DFT results

LuNi4Sn [F-43m], (331) surface, no spin by r2SCAN meta-GGA → surface energy 1.8 J/m²
hexagonal Zr4Hf2Tl3N4 [P-6m2], (0001) facet by r2SCAN meta-GGA → work function Φ 4.2 eV
tetragonal MoSc2O6 [P4_2/mnm], point defect Ne(i) by the study of a defect (r2SCAN, against HSE06's band edges) → formation energy of the defect with the Fermi level at mid-gap, under growth conditions that favour it 2.28 eV, interstitial formation energy at mid-gap (elemental reference) 2.28 eV
Ba2Ca2Cu2Ga2O6SeS [Pmma], (001) surface by HSE06, as a correction to r2SCAN+rVV10 → ionization energy I from DFT-HSE06 2.09 eV, depth of the HSE06 conduction band edge below the vacuum level at the most stable surface -0.12 eV
orthorhombic ZnCdAsI [Pna2_1] by r2SCANh → average volume per atom 30 Å³ per atom
orthorhombic Hf3Th2GaN3 [Cmcm], (130) facet by r2SCAN meta-GGA → surface energy 1.5 J/m²
tetragonal RhNiPrAs2 [P4/nmm], (111) facet by r2SCAN meta-GGA → surface energy 1.1 J/m²
orthorhombic HfY2S5 [Pnma] by r2SCAN meta-GGA → G 50 GPa, tensile modulus 126 GPa
NdTaO4 [P21/c] by HSE06 hybrid DFT (remark: 4f levels left out) → calculated band gap 5.2 eV
trigonal Sb6As8Te21 [P31c], no spin by r2SCAN+rVV10 → average volume per atom 32 Å³ per atom
tetragonal Ti2GeO6 [P4_2/mnm] by r2SCAN meta-GGA → crystal density 4.85 g/cc, energy above the convex hull of competing phases 34 meV/atom, atomisation energy per atom 6.16 eV/atom
trigonal Sn2Hf6ScN6 [P-3m1] by r2SCAN meta-GGA → crystal density 11.49 g/cc, energy above the convex hull of competing phases 67 meV/atom, atomisation energy per atom 6.73 eV/atom, electronic density of states at the Fermi level N(EF) 0.23 per eV per atom
rhombohedral In7Te10 [R32] by HSE06 hybrid DFT → calculated band gap 1.7 eV
MgSn(BO3)2 [R-3] by r2SCAN+rVV10 → crystal density 4.57 g/cc, energy above the convex hull of competing phases -34 meV/atom, atomisation energy per atom 6.04 eV/atom
Zr2O3Te [P4/nmm] by HSE06 hybrid DFT → calculated minimum direct band gap 1.81 eV
trigonal PtRe2W6C7 [P-3m1] by r2SCAN meta-GGA → crystal density 16.63 g/cc, energy above the convex hull of competing phases 45 meV/atom, atomisation energy per atom 7.76 eV/atom, electronic density of states at the Fermi level N(EF) 0.21 per eV per atom
monoclinic InCd2Mg5TlSe8 [P2/m] by r2SCAN meta-GGA → crystal density 4.56 g/cc, energy above the convex hull of competing phases 26 meV/atom, atomisation energy per atom 3.19 eV/atom
tetragonal Na8GdGa5Ge6O24B2H8 [P-4] by r2SCAN meta-GGA → bulk modulus B 47 GPa
CrCoP [P-62m], (11-21) surface by RPBE → RPBE adsorption energy of N -0.15 eV
monoclinic Hf8HgZn2C6Bi [P2_1/m] by r2SCAN meta-GGA → E_form -0.8 eV/atom
rhombohedral Sr2Cs2Te3 [R-3m] by G0W0 from r2SCAN → calculated fundamental band gap from G₀W₀ 3.08 eV
Nb2Ni5Cu [Pm] by r2SCAN meta-GGA → average volume per atom 12 Å³ per atom
cubic Hf3LiN4 [Pm-3m], (100) facet by r2SCAN meta-GGA → surface energy 1.5 J/m²
tetragonal BiTh3 [P4/nmm] by r2SCAN meta-GGA → E_form -0.2 eV/atom
rhombohedral Zn9Pt16Mg24 [R3m] by r2SCAN meta-GGA → average volume per atom 17 Å³ per atom
Pb4Zr3TiO12 [I4mm] by G0W0 from r2SCAN → calculated fundamental band gap from G₀W₀ 3.79 eV
trigonal Y4O4NI [P-3m1], (0001) facet by r2SCAN+rVV10 (remark: may be polar) → surface energy 1.1 J/m²
Ta3BC2 [Cmcm] by revTPSS → calculated band gap 0.0 eV
triclinic Mo2AlCuO8 [P-1], (10-1) facet by r2SCAN meta-GGA → surface energy 0.3 J/m²
Y6MoH6O6 [R-3] by r2SCAN+rVV10 → crystal density 4.84 g/cc, energy above the convex hull of competing phases 155 meV/atom, atomisation energy per atom 5.57 eV/atom
rhombohedral SnMgCa3Te5 [R-3m] by r2SCAN meta-GGA → G 26 GPa, tensile modulus 64 GPa
AgInTeSe [I212121] by r2SCAN+rVV10 → E_form -0.4 eV/atom